First-principles data

hybrid DFT (HSE06) predicts that Hf2WN3 (space group I4/mmm) has a calculated electronic band gap of 0.0 eV.

HSE06+D3(BJ) gives Hg2AsI2 (space group P-1) (at 4 GPa) a calculated electronic band gap of 1.5 eV.

hybrid DFT (HSE06) gives ScInAl2N4 (space group P-4m2) (at 15 GPa) a calculated electronic band gap of 3.5 eV.

GAM predicts that Ti6Ga2C (space group P-62m) has a calculated electronic band gap of 0.0 eV.

hybrid DFT (HSE06) gives BaSr2Al3Sn3H3 (space group R3) a calculated electronic band gap of 1.0 eV.

DFT-PBEsol gives Nb2VRh (space group P4/mmm) ((001)-plane biaxial strain: +4.5%, cell clamped out of plane) a calculated electronic band gap of 0.0 eV.

hybrid DFT (HSE06) gives La2O3 (lanthana) (space group Pnma) a calculated electronic band gap of 3.9 eV. Experimentally, La2O3 (P-3m1) has a band gap of 5.7 eV.

hybrid DFT (HSE06) gives SrCaO2 (space group R-3m) (biaxial ε_∥ = -3%, (11-20) plane) a calculated electronic band gap of 4.8 eV.